First-principles data

HSE run on interstitial O in amorphous InGaZnO4 of low density (5.53 g/cm³), at a site where it rests at charge 0 as a peroxide ion, with O bonded to Zn at 2.05 Å, Zn at 2.05 Å, Zn at 2.35 Å, and O bonded to Zn at 2.14 Å, In at 2.20 Å, In at 2.26 Å (remark: a learned potential made the glass; not checked against measurements, and a related check on crystals missed; the RPA puts such levels lower in energy; one site in one model) finished: (0/-2) charge transition level below the CBM = 1.00 eV